tungsten (space group Im-3m, no. 229), uniaxially strained by +2.25% along [110] by r²SCAN (remark: doubtful) => energy relative to the unstrained cell 8.532 meV/atom
Zn2MgO3 (space group P3m1, no. 156), (0001) biaxial strain, ε = +1% by PBEsol => energy relative to the unstrained cell 1.713 meV/atom, mean in-plane stress, positive in tension 2.490 GPa
Zn2MgSeTe2 (space group Imm2, no. 44), [100]–[010] shear strain: +6.75% by r²SCAN+D3(BJ)-ATM+SOC => energy relative to the unstrained cell 5.147 meV/atom, shear stress 0.887 GPa
Al4P3As (space group P-4m2), +1% biaxial strain in the (001) plane by PBEsol => energy relative to the unstrained cell 1.553 meV/atom, mean in-plane stress, positive in tension 1.175 GPa
Bi4O7 (space group P-1, no. 2), (001) biaxial strain, ε = -1% by PBEsol => energy relative to the unstrained cell 1.492 meV/atom, mean in-plane stress, positive in tension -1.584 GPa
GeSiC2 (space group P-4m2), +1.2% biaxial strain in the (001) plane by r²SCAN => energy relative to the unstrained cell 4.016 meV/atom, mean in-plane stress, positive in tension 4.855 GPa
Hf3Ge3N8 (space group R-3m), -1.5% biaxial strain in the (11-20) plane by SevenNet-0 (machine-learned potential) => energy relative to the unstrained cell 5.901 meV/atom, mean in-plane stress, positive in tension -5.296 GPa
InGaBi2S2 (space group Cm), +2.25% shear strain between [001] and [010] by SevenNet-0+D3(BJ) (machine-learned potential) => energy relative to the unstrained cell -0.038 meV/atom, shear stress -0.020 GPa
Fe3Ga (space group Immm), -1% uniaxial strain along [010] by PET-OMat-S (machine-learned potential) (remark: doubtful: it relaxed to a cell whose proportions differ from the given one's by over 8%) => energy relative to the unstrained cell 0.074 meV/atom, uniaxial stress, positive in tension -0.157 GPa
SnPb2STe2 (space group P3m1, no. 156), (0001) biaxial strain, ε = -1.6% by PET-OMat-S (machine-learned potential) => energy relative to the unstrained cell 2.693 meV/atom, mean in-plane stress, positive in tension -0.862 GPa
TlLi3 (space group Fm-3m, no. 225), (111) biaxial strain, ε = +1% by PET-OMAD-S (machine-learned potential) => energy relative to the unstrained cell 0.658 meV/atom, mean in-plane stress, positive in tension 0.594 GPa
RbBrF2 (space group P63/mmc, no. 194), (0001) biaxial strain, ε = +1% by LDA => energy relative to the unstrained cell 0.274 meV/atom, mean in-plane stress, positive in tension 0.181 GPa